{"formula": "V7Co(100) surface", "sg": "I4/mmm, tetragonal", "case": "thickness t = 6.2 Å", "xc": "PBEsol", "surface energy per unit area [J/m²]": 2.9}
{"formula": "Fr2MoOCl5", "sg": "I4mm", "case": "(100) surface, 3.6 Å film", "xc": "r²SCAN+D3(BJ)-ATM", "remark": "doubtful: it includes the strain energy of another functional's geometry", "surface energy per unit area [J/m²]": 0.2}
{"formula": "Sr2CaMg3(110) surface", "sg": "P4/mmm, tetragonal", "case": "thickness t = 8.6 Å", "xc": "HSEsol", "remark": "doubtful: it includes the strain energy of another functional's geometry", "surface energy per unit area [J/m²]": 0.6}
{"formula": "IrSiTe", "sg": "P21/c", "case": "(001) surface, 5.8 Å film", "xc": "PBEsol", "surface energy per unit area [J/m²]": 1.2}
{"formula": "MgNbCo2", "sg": "Fm-3m", "case": "(110) surface, 8.4 Å film", "xc": "r²SCAN+rVV10", "surface energy per unit area [J/m²]": 2.4}
{"formula": "CdHg4S2Se3", "sg": "Imm2", "case": "(010) surface, 8.5 Å film", "xc": "PBEsol", "surface energy per unit area [J/m²]": 0.2}
{"formula": "TiCu2", "sg": "Cmcm", "case": "(010) surface, 6.8 Å film", "xc": "SCAN+rVV10", "remark": "doubtful: it includes the strain energy of another functional's geometry", "surface energy per unit area [J/m²]": 2.0}
{"formula": "KLi2F3", "sg": "I4/mmm", "case": "(100) surface, 7.5 Å film", "xc": "r2SCAN", "surface energy per unit area [J/m²]": 0.5}
{"formula": "TiRh3(111) surface", "sg": "Pm-3m, cubic", "case": "thickness t = 13.2 Å", "xc": "LDA", "remark": "doubtful: it includes the strain energy of another functional's geometry", "surface energy per unit area [J/m²]": 2.6}
{"formula": "LaRhPdGa2(100) surface", "sg": "P4/nmm, tetragonal", "case": "thickness t = 8.7 Å", "xc": "r²SCAN+SOC", "surface energy per unit area [J/m²]": 1.3}
{"formula": "LiC2HO2(010) surface", "sg": "P-1, triclinic", "case": "thickness t = 14.1 Å", "xc": "r²SCAN+rVV10", "remark": "doubtful: it includes the strain energy of another functional's geometry", "surface energy per unit area [J/m²]": 0.4}
{"formula": "La2Rh2Zn(001) surface", "sg": "C2/c, monoclinic", "case": "thickness t = 11.5 Å", "xc": "HISS", "remark": "doubtful: it includes the strain energy of another functional's geometry", "surface energy per unit area [J/m²]": 1.2}